Calculated properties

a-Hf2Si2O5N2, reaction Hf-N + HCl → Hf-Cl + H-N of one molecule with one Hf-N bond, for one representative 2.41 Å Hf–N bond, attacked Hf coordinated by 5 O and 3 N, leaving N by 2 Si and 2 Hf, at 90°, 97° and 129° to the breaking bond by rev-vdW-DF2 on r²SCAN+rVV10 geometries (remark: the same calculation in r2SCAN+rVV10 missed its lab check on reaction energies; a learned potential made the glass; other bonds change too; the search is unsure in glasses with a metal; the molecule falls apart with no barrier; the attacked bond doesn't fully break) -> E(product) − E(empty glass) − E(free molecule) 0.26 eV
amorphous In-Zn oxide (In:Zn = 1:1), O atom (bonded to 1 In and 3 Zn at 1.91 to 2.21 Å), defect-free, quenched sample 5 by DFT (r2SCAN) (remark: such values missed their lab check; a learned potential made the glass) -> electric quadrupole coupling constant C_Q of the O-17 nucleus 2.06 MHz, quadrupolar asymmetry 0.85
amorphous Al2SiO5, reaction Al-O + HBr → Al-Br + H-O of one molecule with one Al-O bond, lowest found in a search over such bonds by PBE0-D3(BJ) on r²SCAN+rVV10 geometries (remark: the same calculation in r2SCAN+rVV10 missed its lab check on reaction energies; a learned potential made the glass; the search is unsure in glasses with a metal) -> E(product) − E(empty glass) − E(free molecule) -1.01 eV
Ti (P63/mmc) by DFT (r2SCAN) (remark: not checked against measurements) -> bulk ballistic conductance per unit area along [11-2-3] at 300 K 0.668 ×10¹⁵ S/m²
aqueous cleavage of the Si-H bond of Si-H on the dimer of a nine-atom cage cut from Si(100) and capped with H (a cluster model of silicon) by HF with H3O⁺, 1 M pre-complexed etchant, +3 explicit H2O, direct reaction, no adduct formed by ωB97M-V/SMD//B3LYP-D4 (remark: this method missed its lab check) -> reactant-complex free energy at 25 °C, referenced to the free reactants 28.2 kJ/mol, transition-state Gibbs energy with respect to the separated reactants at 25 °C (Si-F bond forming, Si-H bond breaking, hydrogen transfer) 137.6 kJ/mol
CaF2 (Fm-3m), Y on Ca's site next to a vacancy of F, in its lowest form at each charge by DFT (r2SCAN) (remark: the supercell may bias an open shell's anisotropy; not checked against measurements) -> minimum dE_f/dε over defect orientations for biaxial tensile strain in the (001) plane, q = -1, E_F at the VBM -74 meV/%, largest (most positive) strain derivative of the formation energy among defect orientations, (001) biaxial tension, charge state -1, Fermi level at the valence band maximum -67 meV/%, minimum ∂E_form/∂ε over orientations, uniaxial tension along [110] with lateral relaxation, charge state -1, Fermi level at E_v -20 meV/%, maximum strain derivative of the defect formation energy over orientations, uniaxial tension along [110], charge state -1, Fermi level at the VBM -16 meV/%
reaction AlH(CH3)2* → AlH(CH3)* + CH3* on Al/Ni-terminated NiAl(110) precovered with 3.0 Me-amd per nm², 1.64 nm² cell, Me-amd: N,N'-dimethylacetamidinate by rev-vdW-DF2 (remark: this method missed its lab check on clean surfaces' barriers; the barrier may be too high, as the path starts above the reactants' lowest state; the layer rearranges into a higher form than its reference, and a lower one may exist; the clean surface's cell may differ in width) -> difference in gas-referenced transition-state energy between the covered and clean surfaces (covered − clean) 1.05 eV
ZnMgO2 (Pmc21), barium dopant on a zinc site, ordered alloy by DFT (r2SCAN) -> d_min(Ba–O), q = +1 2.39 angstrom, Ba displacement from the ideal lattice site, charge state +1 0.20 angstrom, d_min(Ba–O), q = 0 2.43 angstrom, Ba displacement from the ideal lattice site, charge state 0 0.03 angstrom
a-GeSe2, one Ne atom, min.-energy site, 1 cell, d(center–nearest atom) = 3.36 Å in pristine glass, min. contact d(Ne···Se) = 3.37 Å by r²SCAN on r²SCAN+rVV10 geometries (remark: not checked against measurements; a learned potential made the glass) -> dissolution energy (referenced to the free gas, negative if favorable) -0.05 eV
reaction Si3H8* → SiH3SiHSiH3* + H* on Si-terminated tetragonal MoSi2(112) precovered with 3.6 (Cp) per nm², surface cell area 1.65 nm² by harmonic transition-state theory on RPBE//rev-vdW-DF2 (remark: the barrier may be too high, as the path starts above the reactants' lowest state; the layer rearranges into a higher form than its reference, and a lower one may exist; the search may have missed a lower arrangement of the layer) -> log10(reaction probability per collision from the gas) at 300 °C, site blocking by the layer ignored -28.4
hydroxylated (0001) surface of α-Al2O3 with a bridging OH density of 15.3 nm⁻², reaction O-H* + O-Si(SiCl3)Cl2* → (O)2Si(SiCl3)Cl* + HCl (later ligand exchange; following O-H* + Si2Cl6 → O-Si(SiCl3)Cl2* + HCl; the grafted Si is bonded to one O and two OH of the surface; SiCl3 = trichlorosilyl), 1.37 nm² surface cell by ωB97M-V//r²SCAN+rVV10 (remark: not checked against measurements) -> energy of reaction to the separated products, best of the sites examined 0.64 eV
a-GeSe, reaction Ge-Ge + H2 → Ge-H + H-Ge of one molecule with one Ge-Ge bond, at one 2.65 Å bond selected for low transition-state energy, attacked Ge coordinated by 2 Se and 2 Ge, leaving Ge by 2 Se and 2 Ge, its other bonds at 92°, 114° and 116° to the breaking bond by rev-vdW-DF2 on r²SCAN+rVV10 geometries (remark: not checked against measurements; a learned potential made the glass) -> energy of the pre-reaction complex relative to the gas-phase molecule and the bare glass 0.24 eV
elementary step N2H4* + Cl* → NH2NH* + HCl* on Rh(100) by harmonic transition-state theory on RPBE//rev-vdW-DF2 (remark: only an estimate, as no saddle converged; a reactant or product has no intact minimum) -> base-10 logarithm of the per-site forward rate constant in s⁻¹ at 200 °C and unit coverages -1.0, base-10 logarithm of the per-site forward rate constant in s⁻¹ at 300 °C and unit coverages 1.5, base-10 logarithm of the per-site forward rate constant in s⁻¹ at 400 °C and unit coverages 3.2
an extra Ir atom in densified amorphous SiO2, charge -1, Fermi level at mid-gap, mean over cells' lowest sites by PBEsol on r²SCAN geometries (remark: not checked against measurements; the glass is a bond-switching model) -> insertion energy relative to bulk Ir 5.53 eV, solution energy relative to a free iridium atom -2.84 eV
α-cristobalite SiO2(101) surface with 4.9 single silanol groups per nm², band of the bend of OH bonded to Hf and Si (one mode per cell) at the reacting site after the step Hf-O-H* + SiCl4 → Hf-O-SiCl3* + HCl (earlier: HfCl4 binds at O-H and loses Cl as HCl, then H2O replaces the grafted group's Cl with OH, releasing HCl (three times)), cell area 1.6 nm² by r²SCAN+rVV10 (remark: the product may have lower forms) -> band composition (share of the assigned motion) 78 %
gaseous Si(NEt2)(OMe)3, name: (diethylamino)trimethoxysilane by G0W0@ωB97X-D3(BJ)//ωB97X-D3(BJ) (remark: not checked against measurements) -> binding energy of occupied level 29 counted down from the HOMO, degenerate levels counted once 31.6 eV
Si dangling bond (backed by two Si and one O) with As in place of the Si near the interface of HfO2/SiO2 on Si(001), depth 0.5 Å in the Si, lower (001) face against SiO2, interface 4 by DFT (r2SCAN) (remark: one site in one model; not checked against measurements) -> passivation reaction energy (negative if exothermic) exchanging atoms with grey As and Si (Fermi level at mid-gap of Si) -0.05 eV
diamond cubic Si (Fd-3m), Pt on Si's site next to interstitial Li, charge 0, spin 1/2, about C1 symmetry, nucleus: Si with 1 Pt at 2.35 Å, 3 Si at 2.35 to 2.39 Å and 1 Li at 2.66 Å, 2.35 Å from the atom with the most spin by PBEsol on HSE06 geometries (remark: the ground state is unsure; the isotropic part lacks core polarization) -> isotropic hyperfine interaction with the ²⁹Si nucleus -35.0 MHz, anisotropic part b of the silicon-29 hyperfine interaction (where A∥ = a + 2b) -10.9 MHz
(2×2)-O/Ru(0001) (0.25 ML, hcp hollow), C atom (bonded to O and Cr, and to 3 Ru of the surface; one of 3 alike) of intact adsorbed Cr(CO)6, adsorbate coverage of 0.99 per nm² by r²SCAN on r²SCAN+rVV10 geometries (remark: at best metastable, as a reacted form is lower) -> ground-state q_Bader(C) 0.42 e, atoms-in-molecules (AIM) charge on C with the core vacancy present and its charge counted -0.26 e, increase in the adsorbate's Bader electron population with the core hole (an overestimate of the charge transfer) 1.08
N dangling bond backed by two Si and one Ga, with the N replaced by O, near the Si3N4/polar Al0.25Ga0.75N interfaces, 1.4 Å on the a-Si3N4 side of interface 1, Al0.25Ga0.75N(0001) metal face by hybrid DFT (HSE06) (remark: one site in one model; a metastable level; its depth differs with its charge; this method missed its lab check) -> (-1/-2) charge transition level above the VBM of Al0.25Ga0.75N 3.51 eV
HfSiO4 (I41/amd), Ti on Hf's site next to a vacancy of Si, charge -3, spin 1/2, about Cs symmetry, nucleus: Hf with 8 O at 1.92 to 2.36 Å, 4.5 Å from the atom with the most spin by r²SCAN on HSE06 geometries -> net unpaired spin inside the atomic Voronoi polyhedron 0.002 electrons
VAl3 (I4/mmm), complex of a nitrogen interstitial defect and a vanadium monovacancy, D0_22 structure by DFT (r2SCAN) -> point-defect relaxation volume from a 256-site supercell calculation 3.0 Å3, shortest defect–Al distance 1.92 angstrom, offset of the N atom from the centre of the vacant lattice site 1.71 angstrom
α-Ga2O3 in space group R-3c with Ta on 1.56% of its Ga sites, N(Ta) = 6.5×10²⁰ cm⁻³, neutral dopants repeated periodically, r2SCAN lattice constants of the undoped host, site symmetry 1, SOC neglected by DFT (r2SCAN) (remark: the same calculation in HSE06 missed its lab check; another form is close in energy, and other methods may prefer it) -> free-carrier optical mass for light polarised along c (rigid-band host, equal electron concentration) 0.385 m0, Drude effective mass transverse to the c axis of the dopant-free host with the same number of electrons in rigid bands 0.368 m0
hydroxylated hexagonal La2O3(0001), with 10.0 OH per nm², O atom (bonded to H and C, and to La of the surface; accepting 2 H bonds from O, donating an H bond to O) of intact adsorbed iPrOH, coverage 0.83 per nm² by r²SCAN ΔSCF on r²SCAN+rVV10 geometries (remark: its lab check passed, but had no case like this; one of several forms of this termination; the surface is metastable, as it has a lower form; a little less sure, as it converged slowly) -> E_B(O 1s) (adsorbate-free surface E_vac = 0, calibrated to one experimental line) 535.82 eV
surface reaction (CH3)2NNH2* → N(CH3)2* + NH2* on Mo(110) precovered with 2.3 (Cp)/nm², surface cell area 1.75 nm² by rev-vdW-DF2 (remark: this method missed its lab check on clean surfaces' barriers; the clean surface's cell may differ in width) -> difference in gas-referenced transition-state energy between the covered and clean surfaces (covered − clean) 0.51 eV
V_W in the near-interface region of h-BN on a WSe2 monolayer, z = 3.2 Å into the ML WSe2 from interface 2, site with 6 Se nearest neighbours by TASK (remark: one site in one model; one charge is only metastable; includes a wider rearrangement of the stack; not converged with the cell's size; the same calculation in HSE06 missed its lab check) -> trap energy above the valence band of 1L WSe2, +1/0 transition -0.38 eV
polar Pca2₁ HfO2 with cation-site fractions of 3.12% Ba and 6.25% Ta, all stresses relaxed to zero, one SQS model Hf29Ta2BaO64, homogeneous (not domain-wall) switching with polar and spacer layers swapped by DFT (r2SCAN) (remark: the same calculation in r2SCAN+rVV10 missed its lab check; real films switch at far lower fields) -> intrinsic E_c from the steepest slope of the path (forward) 10.8 MV/cm, intrinsic coercive field from max. dE/dP along the path, backward switching 14.3 MV/cm
beta-Ga2O3 (C2/m), rhodium dopant on a gallium site, gallium site having 6 oxygen neighbours, mean distance 2.00 Å, excess of spin-up over spin-down worth 1 μB at charge +1 and 0 μB at charge 0 by HISS -> ΔQ (+1/0) 1.23 amu^½ Å, largest shift in atomic position between the relaxed +1 and 0 charge states 0.08 angstrom
the gas-phase ligand exchange IrCl(CO)3 + Si2H6 → IrH(CO)3 + SiH3SiH2Cl by ωB97X-D3(BJ) -> Ir-H distance (new bond, first product) 1.65 angstrom, MBO(Ir–H) for the new bond in the first product 0.78, Hirshfeld charge of Ir in the first product -0.10 e, r(Si–Cl) for the bond formed in the second product 2.06 angstrom, MBO(Si–Cl) for the new bond in the second product 1.11, net charge on the second product's reaction-site silicon from Hirshfeld population analysis 0.25 e
amorphous In-Zn oxide (In:Zn = 1:3), In atom (bonded to 5 O at 2.10 to 2.20 Å), defect-free, quenched sample 7 by DFT (r2SCAN) (remark: such values missed their lab check, which had only other elements; a learned potential made the glass) -> indium-115 quadrupolar coupling C_Q -85 MHz, quadrupolar asymmetry 0.33
RhSi (Pnma), germanium dopant on a silicon site by DFT (r2SCAN) -> q_Bader(Ge) 0.39 e, magnetic moment on the Ge atom 0 Bohr magnetons, defect relaxation volume 2.6 Å3, nearest Ge–Rh separation 2.46 angstrom, nearest Ge–Si separation 2.68 angstrom
Al3Cu2 (P-3m1), free-standing 1.09 nm diameter [0001] nanowire, 32 atoms per unit cell, composition Al19Cu13, T = 300 K, transport along the wire axis, projected onto atomic spheres by DFT (r2SCAN) -> ballistic conductance projected onto the under-coordinated atoms, normalised to the total 71.0 %